DFT results

Neutral H at an interstitial site (Hᵢ) in Nb₅Ge₂Sb (space group I4/mcm) (calculated in a cell of 32 atoms) was studied in r2SCAN+SOC, where its density of electronic states g(E) within roughly 0.4 eV on either side of the Fermi level equals 0.534 states/eV per atom. Within r2SCAN-L, GeSi3C3Sn (space group Amm2) is found to have a density of electronic states g(E) within roughly 0.4 eV on either side of the Fermi level of 0.082 states/eV per atom. Within TM, substitutional Cr on the Al site (CrAl) in PdAl (space group P2₁3) (on 1 of 16 sublattice sites) is found to have a density of electronic states g(E) within roughly 0.4 eV on either side of the Fermi level of 0.332 states/eV per atom, a degree of spin polarisation around EF of 21.36 %, a total spin moment per cell of 2.613 μ_B and a maximum local spin moment of 3.164 μ_B. TiTa₂Ge₆ (space group C222) was studied in r2SCAN+rVV10, where its density of electronic states g(E) within roughly 0.4 eV on either side of the Fermi level equals 0.288 states/eV per atom. Neutral interstitial In (Inᵢ) in In₂Ga₂PSb₃ (space group R3̄m) (calculated in a cell of 32 atoms) was studied in DFT-PBEsol, where its density of electronic states g(E) within roughly 0.4 eV on either side of the Fermi level equals 0.442 states/eV per atom. Zr₂CoGa (space group P2₁/m) was studied in DFT-r2SCAN, where its density of electronic states g(E) within roughly 0.4 eV on either side of the Fermi level equals 0.767 states/eV per atom. Substitutional Ni on the Cu site (NiCu) (next to 4 Al and 8 Cu) in Cu₅Al₄ (space group I4/mmm) (on 1 of 15 sublattice sites) was studied in HSE12, where its density of electronic states g(E) within roughly 0.4 eV on either side of the Fermi level equals 0.186 states/eV per atom. Within TM, Ni3Sn (space group P63/mmc) is found to have a density of electronic states g(E) within roughly 0.4 eV on either side of the Fermi level of 0.844 states/eV per atom. A neutral missing Al atom (VAl) in ScAuAl (space group P6̄2c) (calculated in a cell of 36 atoms) was studied in DFT-PBEsol, where its density of electronic states g(E) within roughly 0.4 eV on either side of the Fermi level equals 0.497 states/eV per atom. Within BLYP, SrCa₅Ag₆ (space group P2/m) is found to have a density of electronic states g(E) within roughly 0.4 eV on either side of the Fermi level of 0.696 states/eV per atom. Within DFT-PBEsol, LaY5Al4 (space group P4/mmm) is found to have a density of electronic states g(E) within roughly 0.4 eV on either side of the Fermi level of 0.672 states/eV per atom. VPtS₄ (space group C2/m) was studied in r2SCAN+D3(BJ), where its density of electronic states g(E) within roughly 0.4 eV on either side of the Fermi level equals 0.301 states/eV per atom, its degree of spin polarisation around EF equals 60.02 % and its maximum local spin moment equals 1.162 μ_B. Substitutional Ge on the In site (GeIn) in La₃Ir₈In (space group R3m) (on 1 of 4 sublattice sites) was studied in MS-B86bl, where its density of electronic states g(E) within roughly 0.4 eV on either side of the Fermi level equals 0.875 states/eV per atom. VW4CN4 (space group P3m1) was studied in DFT-HSE06, where its density of electronic states g(E) within roughly 0.4 eV on either side of the Fermi level equals 0.336 states/eV per atom. Sc₄Hf₅ZrCo₄ (space group P1) was studied in DFT-PBEsol, where its density of electronic states g(E) within roughly 0.4 eV on either side of the Fermi level equals 1.117 states/eV per atom and its ΔE_mix vs. C2/m Sc₂Zr₃Co₂ and C2/m Sc₂Hf₃Co₂ equals 0.876 meV atom⁻¹. Within rSCAN, Ni substituting for Al in purple plague (AuAl2) (space group Fm-3m) (1 in 16) is found to have a density of electronic states g(E) within roughly 0.4 eV on either side of the Fermi level of 0.363 states/eV per atom. A neutral missing Ni atom (VNi) (site 3 of 3) in La₂Ni₄GaSi₃ (space group P4̄m2) (calculated in a cell of 30 atoms) was studied in HSE12s, where its density of electronic states g(E) within roughly 0.4 eV on either side of the Fermi level equals 0.513 states/eV per atom. Substitutional Zr on the Ti site (ZrTi) in TiTaN (space group P3m1) (Zr doping level: 11.1%) was studied in DFT-HSE06, where its density of electronic states g(E) within roughly 0.4 eV on either side of the Fermi level equals 0.205 states/eV per atom. A neutral Co-on-Ir antisite (CoIr) in IrCo₆Pt (space group Pmmm) (calculated in a cell of 32 atoms) was studied in DFT-PBEsol, where its density of electronic states g(E) within roughly 0.4 eV on either side of the Fermi level equals 1.248 states/eV per atom, its degree of spin polarisation around EF equals -41.10 %, its total spin moment per cell equals 43.91 μ_B and its maximum local spin moment equals 1.773 μ_B. Within DFT-PBEsol, substitutional Ni on the Ir site (NiIr) in ZrIrRhIn (space group I4̄m2) (on 1 of 8 sublattice sites) is found to have a density of electronic states g(E) within roughly 0.4 eV on either side of the Fermi level of 0.373 states/eV per atom. A neutral missing Nb atom (VNb) in Nb₂AuC (space group R3̄m) (calculated in a cell of 28 atoms) was studied in HISS, where its density of electronic states g(E) within roughly 0.4 eV on either side of the Fermi level equals 0.342 states/eV per atom. Within DFT-PBEsol, Ba₂GaAl₄Si₃ (space group P4̄m2) (remark: doubtful) is found to have a density of electronic states g(E) within roughly 0.4 eV on either side of the Fermi level of 0.347 states/eV per atom. Ta₄Ag₇PdCu₄ (space group I4mm) was studied in DFT-r2SCAN, where its density of electronic states g(E) within roughly 0.4 eV on either side of the Fermi level equals 0.484 states/eV per atom. Within r2SCAN+rVV10, neutral interstitial Ni (Niᵢ) in Sc₄RhNi₂ (space group R3̄m) (calculated in a cell of 28 atoms) is found to have a density of electronic states g(E) within roughly 0.4 eV on either side of the Fermi level of 0.578 states/eV per atom.